With rev-vdW-DF2, we obtain for HCOOH on Mo(110) with 5.3 preadsorbed I atoms per nm² (A = 1.12 nm²) a Bader charge on the adsorbate (net) of -0.99 e, a Δφ on adsorption of -0.02 eV and a highest-frequency harmonic mode of the adsorbate of 3276 cm^-1.
With r²SCAN, we obtain for an H atom (neighbours Zn at 1.87 Å (which has 4 O), In at 1.88 Å (5 O), Zn at 2.08 Å (4 O), Zn at 2.17 Å (4 O); nearest O at 2.35 and 2.40 Å) at interstitial H (charge -1; as H on metal; nearest metals Zn at 1.9 Å, In at 1.9 Å, Zn at 2.1 Å, Zn at 2.2 Å and In at 3.4 Å) in amorphous In-Ga-Zn oxide (In:Ga:Zn = 2:1:3) (remark: such values missed their lab check, which had only other elements; a learned potential made the glass; usually not the lowest form at this charge; includes a lasting rearrangement of the glass) a quadrupolar coupling C_Q(²H) of -0.026 MHz and an EFG tensor asymmetry of 0.75.
Calculations on Ca on Y's site in cubic Y2O3 (space group Ia-3) (on the Y site with 6 O neighbours at a mean 2.28 Å, net spin 2 μB at charge +1 and 1 μB at charge 0) with DD-r2SCAN + one-dimensional multiphonon theory with HSE06 coupling (remark: the same atoms are lower as another defect; the host also self-traps holes; from an extrapolated curve; such values missed their lab check badly, and real capture can be far faster) yield a direct nonradiative multiphonon hole capture cross section at room temperature, initial charge state 0 of 7.7e-15 cm².
With HSE06 on r2SCAN geometries, we obtain for Al on Ga's site at the Ga core of the 90° Shockley partial in GaAs (space group F-43m) (Burgers vector 1/6⟨112⟩, line along ⟨110⟩, glide plane (111), core structure: glide set, with the double-period reconstruction, one defect per 16.0 Å of line) (remark: the same calculation in r2SCAN missed its lab check in Si) a dislocation binding energy for a Fermi level 0.45 eV above the valence band maximum, positive if attractive of 0.03 eV and a dislocation binding energy for a Fermi level 1.19 eV above the valence band maximum, positive if attractive of 0.02 eV.
With LAK on r2SCAN geometries, we obtain for an O atom (bonded to 2 Ga and 1 Zn; to 2 Ga and 2 Zn without the defect; 2.91 Å from the defect) at an O vacancy with one H 3.3 Å away (charge -1; as H on metal; the missing O was bonded to 2 Ga and 1 Zn; the metals nearest to the vacant site are In at 1.5 Å, Ga at 1.8 Å, Zn at 2.1 Å, In at 3.2 Å and Ga at 3.3 Å) in a-InGaZnO (In:Ga:Zn = 1:2:1) (remark: such values missed their lab check; a learned potential made the glass; metals trap two of the electrons, and in HSE06 such forms are almost never as stable as charge +1) a ¹⁷O quadrupolar coupling constant C_Q of 4.97 MHz.
Calculations on Sn on Si's site near the interface of SiO2 on Si3N4 (1.2 Å into the amorphous SiO2 from interface 2, at a site bonded to 1 N + 3 O) with r²SCAN (remark: one site in one model; the same calculation in HSE06 missed its lab check) yield a thermodynamic charge-state transition energy (0/-1) measured from the valence band top of amorphous Si3N4 of 1.85 eV and a thermodynamic charge-state transition energy (-1/-2) measured from the valence band top of amorphous Si3N4 of 2.24 eV.
With r2SCAN+rVV10//rev-vdW-DF2, we obtain for CH2CH adsorbed on Al/Cu-terminated θ-CuAl2(101) (remark: the same calculation in rev-vdW-DF2 missed its lab check) an E_form using CH4 gas and H2 gas as references of 2.12 eV.
With rev-vdW-DF2//r2SCAN+rVV10, we obtain for the reaction O(g) → O(surface) on initially bare Ag(111), after adsorbing 13.9 O per nm² (0.86 nm² cell) (remark: r2SCAN+rVV10 missed its lab check; a rebuilt layer, which a real surface needn't reach) an average reaction energy from zero to this coverage of -3.49 eV.
Calculations on a surface Ru atom (bonded to H and 12 Ru; 2.1 Å below the adsorbate-free surface's top heavy atom; one of 3 alike) beside intact adsorbed AlH3(NMe3) on Ru(0001)-(1×1)-H with H in all fcc hollows (coverage 0.99 × 10¹⁴ cm⁻²) with RPBE ΔSCF on r2SCAN+rVV10 geometries (remark: its lab check passed, but had no case like this) yield a Ru 3d5/2 core-level binding energy relative to EF (calibrated against one experimental peak) of 280.02 eV and a ΔEB(Ru 3d5/2) relative to the substrate line of 0.02 eV.
Calculations on the band of the O-H stretch of OH bonded to Si (one mode per cell) at the reacting site after the step O-H* + RuCpEt(CO)2 → O-Ru(C5H5)(CO)2* + C2H6 on SiO2(101) (α-cristobalite, 4.9 single silanols/nm²) (simulation cell of 1.6 nm²) with r2SCAN+rVV10 (remark: the product may have lower forms) yield an average bond length for the stretching mode of 0.963 Å and a bond-projected interatomic force constant in Cartesian coordinates of 49.2 eV/Å².
Calculations on cubic PtAl2 (space group Fm-3m, No. 225) (fluorite, sheared on the (111) plane in the [1-10] direction, all other stresses relaxed to zero) with r²SCAN (remark: past the first instability in r2SCAN) yield a minimum eigenvalue of the acoustic tensor at 10.5% shear strain of 7.5 GPa.
With LAK + defect scattering theory, we obtain for interstitial O next to a vacancy of Nb in NbSi2 (space group P6222) (remark: not checked against measurements; another form has nearly the same energy) a direction-averaged residual resistivity per atomic percent in the dilute limit of 69.4 μΩ cm per at.%.
With r2SCAN + T-matrix and Boltzmann transport, we obtain for a substitutional niobium impurity at the gallium site (Nb_Ga) in α-GaN (q = +1, S = 1/2, n_def = 1 × 10²⁰ cm⁻³, no scattering by free electrons or holes) (remark: this method missed its lab check on dopants that give free carriers; the defect's scattering is probably a little low; leaves out scattering by the defect's spin or reorientation) a mean phonon relaxation rate due to defect scattering at 1 THz of 0.42 ns⁻¹, a mean phonon relaxation rate due to defect scattering at 1.5 THz of 3.3 ns⁻¹, a mean phonon relaxation rate due to defect scattering at 2 THz of 33 ns⁻¹, a mean phonon relaxation rate due to defect scattering at 3 THz of 110 ns⁻¹, a mean phonon relaxation rate due to defect scattering at 4 THz of 53 ns⁻¹ and a mean phonon relaxation rate due to defect scattering at 6 THz of 35 ns⁻¹.
With HISS, we obtain for near-interfacial O_i defect in an a-ZrO2/a-Al2O3 stack (d = 0.9 Å from interface 1 into a-Al2O3, first shell: 2 Al / 1 Zr (charge +2), 3 Al (charge -2)) (remark: one site in one model; shallow levels aren't counted; the defect moves or rebonds away from this site; its depth differs with its charge) a stable charge state at the a-ZrO2 VBM of 2 e and a most stable charge state when EF lies at the CBM of a-ZrO2 of -2 e.
With HISS, we obtain for interstitial H in amorphous In-Ge-O with an In/Ge atomic ratio of 5/1 (155-atom supercell, sample 1, EF at the CBM, referenced to ½H2) (remark: a learned potential made the glass; not checked against measurements) a min. E_f over sites (charge state +1) of -0.78 eV, a formation energy at the energetically preferred site for net charge -1, taking only the hydride form for the -1 state of 0.76 eV and a defect formation energy at the lowest-energy site (q = -1, OH beside two trapped electrons) of 0.19 eV.
With GGA-PBEsol, we obtain for the band of the symmetric Si-Cl stretch of Cl bonded to Si (mixed with the Si-Si stretch of Si bonded to three Cl and Si; motion of the slab's own bonds; one mode per cell) at the reacting site after the step SiCl2(g) + Cl* → SiCl3* (at a surface Si atom) on chlorine-terminated Si(001) 2×1 surface (simulation cell of 2.4 nm²) (remark: the product may have lower forms; less sure, as it couples to atoms that were held) a harmonic wavenumber of 384 cm^-1.
With DD-PBE0 on HSE06 geometries, we obtain for a fluorine–scandium defect pair (F_O–Sc_Hf) in m-HfO2 (charge +1, spin 1/2, on the O site with 3 Hf at a mean 2.08 Å, about C1 symmetry, nucleus: Hf with 7 O at 2.04 to 2.23 Å, 2.17 Å from the atom with the most spin) a ∫(ρ↑ − ρ↓) dV over the atom's Voronoi cell of -0.013 electrons.
Calculations on an isolated Y adatom on Zn(0001) with RPBE (remark: the same calculation in r2SCAN+rVV10 missed its lab check on barriers) yield an adatom migration barrier for hopping in the most favorable direction of 0.607 eV.
With r2SCAN+rVV10//rev-vdW-DF2, we obtain for the reaction Rh(acac)(cod)* → Rh(cod)* + acac* on Rh(211) precovered with 11.2 B per nm² (1.78 nm² cell, acac: acetylacetonate, cod: 1,5-cyclooctadiene) (remark: the same calculation in rev-vdW-DF2 missed its lab check on clean surfaces' barriers; the surface itself rearranges; the slab's lower magnetic state isn't used) an activation energy from the adsorbed reactant of 0.49 eV.
Calculations on a substitutional palladium impurity at the zirconium site (Pd_Zr) in monoclinic ZrO2 (space group P2_1/c, No. 14) (charge -3, spin 1/2, about C1 symmetry, nucleus: O with 3 Zr at 2.12 to 2.17 Å and 1 Pd at 2.26 Å, 2.26 Å from the atom with the most spin) with HSE yield a ¹⁷O A-tensor eigenvalue of smallest magnitude of -41.3 MHz, a principal component of A(¹⁷O) with the second-largest magnitude of -41.7 MHz, a ¹⁷O HFC principal value Aii (greatest in magnitude) of -77.3 MHz and a core-polarization contribution to the ¹⁷O isotropic hyperfine coupling constant of 9.17 MHz.
With HSE, we obtain for a boron–vacancy defect pair (B_C–V_Si) in 4H-SiC (on a hexagonal Si lattice site and a quasi-cubic C lattice site, total spin moment 2 μB in the -1 charge state and 1 μB in the -2 charge state) (remark: the same atoms are lower as another defect; such values missed their lab check) a relaxation energy in charge state -1, from the equilibrium geometry of charge state -2 of 0.33 eV, a S (q = -1, from the q = -2 geometry) of 5.2, an effective mode energy in charge state -1, one-dimensional -1/-2 configuration coordinate of 55 meV, a relaxation energy in charge state -2, from the equilibrium geometry of charge state -1 of 0.34 eV, a S (q = -2, from the q = -1 geometry) of 4.9 and an effective mode energy in charge state -2, one-dimensional -1/-2 configuration coordinate of 59 meV.
Calculations on a Zn atom (bonded to 3 O; to 4 O without the defect; 2.71 Å from the defect) at an O vacancy (charge 0; the missing O was bonded to 1 In and 3 Zn; nearest metals Zn at 1.7 Å, In at 2.4 Å, Zn at 2.4 Å, Zn at 2.7 Å and Zn at 3.0 Å) in amorphous In-Zn-O with In:Zn = 1:2 with LAK on r2SCAN geometries (remark: such values missed their lab check; a learned potential made the glass) yield a ⁶⁷Zn quadrupolar coupling constant C_Q of 55.2 MHz.
Calculations on a substitutional gold impurity at the magnesium site (Au_Mg) in cubic MgZn3Se4 (space group P-43m, No. 215) (alloy with an ordered atomic arrangement) with HSE yield a zero-phonon line energy E_ZPL for capture of an electron by the defect with charge 0 of 1.73 eV, a dFC (electron capture, initial charge state 0) of 0.29 eV, an average phonon energy for electron capture in charge state 0 of 20 meV, a S (Huang–Rhys, lower bound) for e⁻ capture at q = 0 of 14.2, a classical barrier for electron capture by multiphonon emission at a center of charge 0 of 1.80 eV and an Eem (radiative e⁻ capture, initial charge 0) of 1.44 eV.
With binary-encounter-Bethe (BEB) theory on G0W0 levels//ωB97X-D3(BJ), we obtain for gaseous B(CF3)2 (name: bis(trifluoromethyl)boron) (remark: not checked against measurements) an electron collisional ionisation rate coefficient in a Maxwellian plasma with kT_e = 2 eV of 5.2e-17 m³/s, an electron collisional ionisation rate coefficient in a Maxwellian plasma with kT_e = 3 eV of 6.1e-16 m³/s, an electron collisional ionisation rate coefficient in a Maxwellian plasma with kT_e = 5 eV of 6e-15 m³/s and an electron collisional ionisation rate coefficient in a Maxwellian plasma with kT_e = 10 eV of 4.7e-14 m³/s.
With PBEsol on HSE06 geometries, we obtain for a gallium–hydrogen defect pair (Ga_Ti–H_i) in rutile TiO2 (charge -1, spin 1/2, about C1 symmetry, nucleus: Ti with 6 O at 1.95 to 2.04 Å, with the most spin) (remark: not checked against measurements) a ⁴⁷Ti QCC of 0.59 MHz.
With ωB97M-V//ωB97X-D3(BJ), we obtain for the gas-phase dissociation TiCl3(SMe)⁺ → TiCl3 + SMe⁺ (rearranged) (remark: not checked against measurements; unsure, as CCSD(T) disagrees) a dissociation energy at 0 K of 1.05 eV.
With r2SCAN+rVV10, we obtain for Pca2₁ ZrO2 with 6.25% Nd on cation sites, compensated by vacancies on 1.56% of O sites ((001) epitaxial film, biaxial strain of 0%, alloy modelled by one Zr30Nd2O63 SQS, spatially uniform switching where the spacer layers turn polar and the polar layers turn into spacers) a mean anion displacement relative to the cations of 0.515 Å and an effective charge of an anion over its travel of -1.97 e.
With PBEsol on r2SCAN geometries, we obtain for cobalt diffusing by the vacancy mechanism in tetragonal Ru2Al3 (space group I4/mmm, No. 139) (substituting for Ru, as a complex with a vacant Ru site) (remark: not checked against measurements) an impurity–vacancy binding energy (positive if attractive) of 0.11 eV.
With DD-PBE0 on r2SCAN geometries, we obtain for an extra Hf atom in hydrogenated amorphous silicon nitride (SiN:H) with 20% H (charge +1, Fermi level at mid-gap, mean over cells' lowest sites) (remark: not checked against measurements; the glass is a bond-switching model; the glass settled further in some cells; this method may prefer other sites) a dissolution energy with respect to a free Hf atom of -5.32 eV.
Calculations on a suspended (10-10)-oriented film, 1.8 nm in thickness, of trigonal Ni2Al3 (space group P-3m1, No. 164) (16 atomic planes thick, aluminum outermost on each side) with r²SCAN (remark: not checked against measurements) yield a formation energy per atom relative to the bulk compound at 0 K (chemical potential of excess atoms taken from aluminum metal) of 0.149 eV atom⁻¹ and a surface energy per nominal area at 0 K (excess atoms referenced to Al metal) of 1.59 J m⁻².
Calculations on the reaction Zr(NMe2)4 → Zr(NMe2)3* + NMe2* (dissociative adsorption) on bare Ge(100)-p(2×2), buckled-dimer reconstruction (surface supercell of 1.28 nm²) with RPBE//r2SCAN+rVV10 (remark: r2SCAN+rVV10 missed its lab check on barriers; crowded by its periodic images; the saddle may be that of another motion) yield an activation barrier from the adsorbed state of 0.52 eV, an apparent barrier referenced to separated reactants of 0.36 eV and a reverse reaction barrier of 0.03 eV.
Calculations on the aqueous cleavage of the Hf-O bond of Hf(OH)3-OZr(OH)3 (a cluster model of doped or mixed HfO2) by water (pure-water hydrolysis, 3 explicit water molecules added) with ωB97M-V/C-PCM//B3LYP-D4 (remark: this method missed its lab check; the metal has fewer neighbors than in many solids, so may react far more easily than its film; the metal may hold too few waters; ωB97M-V's barriers on metals are below measured ones; forms with a further bridge, which can be much lower, were left out) yield a Δ‡G at 25 °C (greatest increase from the reactants or any preceding local minimum) of 58.0 kJ/mol and a log10 of the Eyring rate constant per bond (s⁻¹) in pure water at 25 °C of 2.6.